{"formula": "single Mo adatom on a single pseudomorphic layer of Pd on Cu(111)", "xc": "r2SCAN+rVV10", "remark": "a lower site may have been missed; the adatom is metastable, as it's lower once it enters or rearranges the surface; the adatom is partly embedded, or the surface buckles under it; functionals disagree on its spin; the added element's arrangement is assumed", "nearest-neighbor Pd distance at the lowest-energy site [angstrom]": 2.53, "elevation above the unadsorbed surface's outermost atom at the energetically lowest site [angstrom]": 2.28, "net Bader charge at the lowest-energy adsorption site [e]": 0.69, "size of the adatom's Hirshfeld spin moment at its lowest-energy binding site [μ_B]": 3.32}
{"formula": "dissociation of adsorbed RuF into adsorbed Ru and F on Ru(0001) with 23.6 preadsorbed B atoms per nm²", "case": "supercell area of 1.02 nm²", "xc": "r2SCAN+rVV10//rev-vdW-DF2", "remark": "the same calculation in rev-vdW-DF2 missed its lab check on clean surfaces' barriers; the surface itself rearranges; the layer rearranges into a lower form than its reference; the layer has a lower arrangement that the search missed; the search may have missed a lower arrangement of the layer; only an estimate, as no saddle converged", "reverse E_a relative to isolated adsorbed products [eV]": 0.63}
{"formula": "Si-CH₃-terminated amorphous SiO₂ (4.1 groups per nm²)", "case": "reaction Ru(tmm)(CO)3 → Ru(tmm)(CO)2* + CO (Ru(tmm)(CO)3 = tricarbonyl(trimethylenemethane)ruthenium), 1.45 nm² surface unit cell, gas-phase pressure of 10 Pa", "xc": "transition-state theory on r2SCAN+rVV10", "remark": "this method missed its lab check on sticking probabilities; may include the release of crowding strain; one patch of a glass that a learned potential made; the saddle may be that of another motion; the slab may have a lower form", "Arrhenius activation energy for reaction from the adsorbed state (250 °C) [eV]": 1.90, "log10 of the pre-exponential factor for the reaction from the adsorbed state in s⁻¹ at 250 °C": 14.8, "decadic logarithm of the rate coefficient in s⁻¹ for reaction out of the adsorbed state at 250 °C": -3.5, "log10 of the backward rate constant (s⁻¹) at 250 °C": 8.7, "log10 γ (γ = reaction probability per collision) at 250 °C": -16.2}
{"formula": "clean wz-ZnO(101̄0) surface", "case": "surface Zn atom (bonded to 3 O; 1.0 Å below the adsorbate-free surface's top heavy atom) beside the adsorbed product of the step Hf(NEtMe)4 → Hf(NEtMe)3* + NEtMe*, at a coverage of 0.75/nm²", "xc": "r2SCAN on r2SCAN+rVV10 geometries", "remark": "the product may have lower forms", "Zn Bader charge (ground state) [e]": 1.22, "final-state Bader charge of Zn, including the core-hole charge [e]": 1.78}
{"formula": "monoclinic HfO2", "sg": "P21/c", "case": "Fe on Hf's site, charge -2, spin 2, about C1 symmetry, nucleus: O with 3 Hf at 2.11 to 2.19 Å and 1 Fe at 2.23 Å, 2.23 Å from the atom with the most spin, mean of 2 alike", "xc": "DFT-HSE06", "oxygen-17 hyperfine interaction tensor eigenvalue closest to zero [MHz]": -5.57, "¹⁷O HFC principal value A_ii (second largest in magnitude) [MHz]": -6.06, "principal component of A(¹⁷O) with the largest absolute value [MHz]": -9.87, "core correction A_1c to the ¹⁷O Fermi-contact hyperfine coupling [MHz]": 0.60}
{"formula": "Ta(C₂H₅)F₄(a) → Ta(C₂H₄)F₄(a) + H(a) on the Al-terminated (110) face of Al₃Ta", "xc": "harmonic transition-state theory on optB88-vdW//rev-vdW-DF2", "remark": "the same calculation in rev-vdW-DF2 missed its lab check on barriers; the barrier may be too low, as DFT didn't follow the whole path", "log10 of the rate constant of the forward reaction in s⁻¹ at 200 °C": 5.1, "log10 of the rate constant of the forward reaction in s⁻¹ at 300 °C": 6.4, "log10 of the rate constant of the forward reaction in s⁻¹ at 400 °C": 7.3, "log10 of the site-normalized backward rate constant in s⁻¹ at unit coverages, 300 °C": 8.5}
{"formula": "interstitial molecular O₂ in amorphous In-Ga-Zn-O with In:Ga:Zn of 1:1:2", "case": "next to a void, where at charge 0 it settles as triplet-state O₂, both O atoms lacking metal bonds, Fermi level at the bottom of the conduction band, O₂ gas as the reference state", "xc": "HSE06 (relaxed in HSE06)", "remark": "a learned potential made the glass; not checked against measurements, and a related check on crystals missed; without dispersion; one site in one model", "defect formation energy E^f[X^q] for q = 0 [eV]": 1.30, "defect formation energy E^f[X^q] for q = -1 [eV]": 0.69, "defect formation energy E^f[X^q] for q = -2 [eV]": 0.57}
{"formula": "second intermediate in the aqueous cleavage of the Si-N bond of Si(NH2)(OH)2-N(SiH3)2 (a cluster model of silicon nitride) by water", "case": "3 further explicit waters, in pure water, associative path; at this point: adduct", "xc": "ωB97M-V/SMD//B3LYP-D4", "WBI of the Si–N bond to the leaving group": 0.40, "IAO partial charge of the central Si [e]": 1.83, "IAO-derived partial atomic charge on the N being displaced [e]": -1.13}
{"formula": "an O vacancy with added F near the interface of amorphous Al2O3 on amorphous InGaZnO4", "case": "5.1 Å into the amorphous Al2O3 from interface 1", "xc": "DFT-r2SCAN", "remark": "one site in one model; shallow levels aren't counted", "thermodynamically stable charge state for all Fermi levels in the gap of amorphous InGaZnO₄ [e]": 1}
{"formula": "polar o-phase (Pca21) ZrO₂ (001) film with 6 layers of metal ions and vacuum on both sides", "case": "spontaneous polarization along c, positive termination gains 1 Cl⁻ and negative termination gains 1 H⁺, both per 27 Å²", "xc": "HSE06 on r2SCAN+rVV10 geometries", "remark": "not checked against measurements; sensitive to the arrangement of H; the k-mesh can miss a band edge", "electron affinity χ of the positively poled surface, referenced to the bulk conduction band minimum [eV]": 2.38, "electron affinity from the bulk CBM at the negative polar surface [eV]": 2.05}
{"formula": "surface reaction cyclo[C(CH₃)(SiI₃)CHCHCHCH](ads) → cyclo[C(CH₃)(SiI₂)CHCHCHCH](ads) + I(ads) on PtSi(011) (Si termination, b < a < c setting)", "xc": "rev-vdW-DF2", "remark": "this method missed its lab check", "activation barrier relative to the adsorbed reactant [eV]": 0.54, "apparent activation barrier, referenced to the gas-phase reactant [eV]": -1.35}
{"formula": "fluorine substituting for oxygen in amorphous indium zinc oxide with In:Zn = 5:1", "case": "on a threefold-coordinated O site with In neighbors at 2.06, 2.13 and 2.24 Å in the pristine host", "xc": "DFT-r2SCAN", "remark": "a learned potential made the glass; not checked against measurements; one site in one model", "reaction energy for filling the oxygen vacancy with ½F₂ (charge state 0 → +1, Fermi level at the CBM, negative if favorable) [eV]": -5.24}
{"formula": "adsorbate-free W (110) facet", "case": "surface W atom (bonded to 10 W, and to O of the adsorbate; 0.1 Å above the adsorbate-free surface's top heavy atom; one of 2 alike) beside intact adsorbed CO2, at a coverage of 0.88/nm²", "xc": "PBEsol ΔSCF on r2SCAN+rVV10 geometries", "remark": "its lab check passed, but had no case like this; at best metastable, as a reacted form is lower", "W 4f7/2 core-electron binding energy (CEBE) from E_F on a scale anchored to one measured line [eV]": 31.40, "W 4f7/2 relative binding energy (substrate line set to zero) [eV]": 0.01}
{"formula": "amorphous phase of In-Ga-Zn-O with 2:1:2 cation stoichiometry", "case": "In atom (neighbours O at 2.03, 2.04, 2.07 and 2.08 Å; nearest metal Ga at 3.01 Å; 2.4 Å from the defect) at an O vacancy (charge +2; the missing O was bonded to 2 In and 1 Zn; nearest metals In at 2.3 Å, In at 2.4 Å, Zn at 2.8 Å, In at 2.8 Å and In at 3.1 Å)", "xc": "HSE06 on r2SCAN geometries", "remark": "such values missed their lab check, which had only other elements; a learned potential made the glass", "¹¹⁵In C_Q [MHz]": -243, "electric field gradient asymmetry parameter": 0.49}
{"formula": "O vacancy with added 2 H near the interface of amorphous Al2O3 on β-Ga2O3(-201)", "case": "1.1 Å from interface 1 on the amorphous Al₂O₃ side", "xc": "HISS", "remark": "one site in one model; a lower structure may be missing; includes a wider rearrangement of the stack; not checked against measurements", "passivation reaction energy (negative if exothermic) exchanging atoms with H2 molecules (Fermi level at mid-gap of β-Ga2O3) [eV]": -0.86}
{"formula": "melt-quenched amorphous InGaZnO₄ (quench rate 270 K/ps)", "case": "H atom (neighbours Zn at 1.79 Å (which has 4 O); nearest O at 2.00 and 2.31 Å) with the most spin in its sphere at interstitial H (charge 0; as H on metal; nearest metals Zn at 1.8 Å, Ga at 2.3 Å, Zn at 2.4 Å, Ga at 2.5 Å and Ga at 3.3 Å)", "xc": "LAK on r2SCAN geometries", "remark": "a learned potential made the glass; the structure isn't a minimum in HSE06; this form is never the stable one in HSE06", "atomic s spin population ρ_s in the PAW sphere [electrons]": 0.262}